Relaxed structures from a DFT study of these cases:
- the sublimation Ga2(C5H4N)2(Me)4(s) → Ga2(C5H4N)2(Me)4(g) (C5H4N has SMILES [c-]1ccccn1); molecular crystal, an ordered model of a disordered crystal
- the sublimation 1/2 Ga2(C5H4N)2(Me)4(s) → GaC7H10N(g) (C5H4N has SMILES [c-]1ccccn1); molecular crystal, an ordered model of a disordered crystal
- gaseous Ga2(C5H4N)2(Me)4 in the saturated vapor over solid Ga2(C5H4N)2(Me)4 (C5H4N has SMILES [c-]1ccccn1); molecular crystal, an ordered model of a disordered crystal
- gaseous GaC7H10N in the saturated vapor over solid Ga2(C5H4N)2(Me)4 (C5H4N has SMILES [c-]1ccccn1); molecular crystal, an ordered model of a disordered crystal
- gaseous Ga2(C5H4N)2(Me)4 (C5H4N has SMILES [c-]1ccccn1); an ordered model of a disordered crystal
- gaseous GaC7H10N, the monomer of Ga2(C5H4N)2(Me)4 (C5H4N has SMILES [c-]1ccccn1); an ordered model of a disordered crystal

They can include metastable forms, forms that only their symmetry keeps from distorting, and reference structures, such as a clean host or a free molecule. Many lattices were held, and may come from another functional.

The crystal (GaC7H10N), relaxed in rev-vdW-DF2 with the lattice free:
{"group": "C2/c", "cell": {"a": 13.841, "b": 16.709, "c": 14.352, "beta": 112.49}, "sites": [["C", "8f", 0.0855, 0.2426, 0.9156], ["C", "8f", 0.0877, 0.2617, 0.1547], ["C", "8f", 0.098, 0.4389, 0.9244], ["C", "8f", 0.1067, 0.1022, 0.918], ["C", "8f", 0.1098, 0.4022, 0.1641], ["C", "8f", 0.1104, 0.135, 0.4721], ["C", "8f", 0.1208, 0.26, 0.2602], ["C", "8f", 0.1213, 0.2465, 0.8364], ["C", "8f", 0.1256, 0.3471, 0.5914], ["C", "8f", 0.1359, 0.0687, 0.1588], ["C", "8f", 0.1391, 0.1037, 0.8377], ["C", "8f", 0.1411, 0.4026, 0.2682], ["C", "8f", 0.1458, 0.3298, 0.3174], ["C", "8f", 0.1476, 0.1778, 0.7965], ["Ga", "8f", 0.03, 0.3432, 0.9553], ["Ga", "8f", 0.0431, 0.1568, 0.0802], ["H", "8f", 0.0686, 0.4454, 0.8416], ["H", "8f", 0.0795, 0.4951, 0.9541], ["H", "8f", 0.1012, 0.0459, 0.9547], ["H", "8f", 0.1054, 0.4575, 0.122], ["H", "8f", 0.1055, 0.009, 0.1292], ["H", "8f", 0.1259, 0.2024, 0.2979], ["H", "8f", 0.1272, 0.3051, 0.8047], ["H", "8f", 0.1297, 0.0975, 0.4184], ["H", "8f", 0.1356, 0.1025, 0.5444], ["H", "8f", 0.142, 0.0716, 0.2376], ["H", "8f", 0.1498, 0.3895, 0.5454], ["H", "8f", 0.1569, 0.1902, 0.4843], ["H", "8f", 0.158, 0.048, 0.8087], ["H", "8f", 0.1602, 0.3683, 0.6701], ["H", "8f", 0.1602, 0.2884, 0.5882], ["H", "8f", 0.1613, 0.4589, 0.3097], ["H", "8f", 0.1691, 0.328, 0.3992], ["H", "8f", 0.1739, 0.1817, 0.7339], ["H", "8f", 0.1837, 0.4328, 0.9529], ["H", "8f", 0.2156, 0.0743, 0.1597], ["N", "8f", 0.0807, 0.1693, 0.9556], ["N", "8f", 0.0827, 0.3341, 0.1092]]}

A free molecule (14 C, 2 Ga, 20 H and 2 N atoms), relaxed in rev-vdW-DF2:
38
pbc="F F F"
H 1.089 -4.527 2.078
H -2.439 2.493 -3.72
H -4.183 2.087 -1.94
H 2.753 -4.243 0.201
H -0.482 -2.657 2.577
H -0.087 1.799 -3.269
H -3.46 1.02 0.204
H 2.754 -2.083 -1.062
H 0.317 1.402 3.345
H -1.182 2.27 2.931
H 0.238 2.372 1.855
H -3.138 -1.418 1.42
H -3.488 0.044 2.385
H -2.545 -1.272 3.089
H 1.644 -0.833 -3.237
H 3.268 -0.374 -2.652
H 2.248 0.825 -3.45
H 2.317 1.479 1.253
H 2.419 2.721 -0.018
H 3.625 1.413 0.041
C 1.13 -3.6 1.502
C -2.169 2.034 -2.766
C -3.139 1.813 -1.787
C 2.053 -3.45 0.466
C 0.26 -2.55 1.782
C -0.856 1.651 -2.507
C -2.744 1.225 -0.595
C 2.061 -2.254 -0.235
C 0.304 -1.346 1.056
C -0.489 1.067 -1.282
N -1.464 0.872 -0.349
N 1.223 -1.236 0.055
C -0.336 1.703 2.511
C -2.72 -0.712 2.156
C 2.227 -0.031 -2.755
C 2.561 1.65 0.194
Ga -1.02 0.119 1.529
Ga 1.448 0.528 -1.008

A free molecule (7 C, 1 Ga, 10 H and 1 N atoms), relaxed in rev-vdW-DF2:
19
pbc="F F F"
H -1.064 -1.629 -3.142
H -2.809 -2.773 -1.767
H -2.915 -2.282 0.701
H -1.263 -0.663 1.667
H 3.369 1.559 -0.511
H 2.224 2.863 -0.866
H 2.179 1.358 -1.838
H 0.017 1.706 2.695
H 1.724 2.227 2.63
H 1.311 0.524 2.951
N -0.246 -0.568 -1.564
C -1.135 -1.435 -2.066
C -2.111 -2.076 -1.299
C -2.167 -1.802 0.066
C -1.246 -0.9 0.599
C -0.291 -0.294 -0.235
Ga 1.056 0.997 0.441
C 2.336 1.768 -0.832
C 1.029 1.418 2.371

A free molecule (7 C, 1 Ga, 10 H and 1 N atoms), relaxed in rev-vdW-DF2:
19
pbc="F F F"
H 2.355 2.329 -1.639
H 3.216 2.815 0.655
H 2.17 1.626 2.614
H 0.31 0.006 2.171
H -1.001 -0.53 -2.949
H -2.679 -0.908 -2.444
H -1.498 -2.218 -2.609
H -1.223 -2.504 1.627
H -2.766 -2.585 0.735
H -2.403 -1.194 1.793
N 0.927 0.964 -1.02
C 1.92 1.827 -0.768
C 2.403 2.1 0.514
C 1.822 1.441 1.595
C 0.787 0.54 1.344
C 0.355 0.316 0.026
Ga -1.11 -0.947 -0.419
C -1.617 -1.167 -2.302
C -1.969 -1.91 1.076
